{"formula": "TaPt6Ga", "sg": "P4/mmm", "xc": "PET-OMat-S (machine-learned potential)", "lowest optical phonon frequency at Γ (imaginary shown as negative) [cm⁻¹]": 72.85}